PET-OMAD-S (machine-learned potential) gives Li substituting for Ag in AgAu2InSb2 (P-4m2) (1 in 4) a substitutional energy of -1.4 eV.
r2SCAN+rVV10 gives gold at the rhodium position (AuRh) (14-fold site) in Pt3RhSc3 (R-3) (1 out of 4) a substitutional energy of -0.2 eV.
DFT-r2SCAN gives iridium at the cobalt position (IrCo) (next to 10 Co and 2 Hf) in Co8Hf (I4/mmm) (1 out of 24) a substitutional energy of -0.4 eV.
rev-vdW-DF2 predicts that boron at the carbon position (BC) (next to 3 Hf and 3 Zr) in C2Hf3N3Zr2 (Cm) (1 out of 6) (remark: doubtful: it includes the strain energy of another functional's geometry) has a substitutional energy of 1.0 eV.
DFT-r2SCAN predicts that hafnium at the scandium position (HfSc) in L12 Ir3Sc (Pm-3m) (1 out of 8) (remark: doubtful) has a substitutional energy of -0.6 eV.
DFT-r2SCAN gives cobalt at the iron position (CoFe) in FeMn3Si4Y2 (P-4m2) (1 out of 4) (remark: doubtful) a substitutional energy of -0.5 eV.
DFT-HSE06 predicts that Cl substituting for Al in Al6Ge5 (R-3c) (1 in 24) has a substitutional energy of 0.6 eV.
DFT-r2SCAN gives Ni substituting for Pd in Mg5PdZn2 (Fmmm) (1 in 4) a substitutional energy of 1.6 eV.